Simulation summary

- Cu6SnWSe8 in F-43m, Al on Sn's site: DD-RSH-CAM charge-state transition level (0/-1) referenced to the VBM 0.14 eV, charge-state transition level (0/-1) under the CBM 1.31 eV
- (110) GaFe₁₄Mn surface in Cmmm, No. 65, Fe₃Ga-terminated, with 4 Fe beneath: DFT-r2SCAN work function Φ 4.16 eV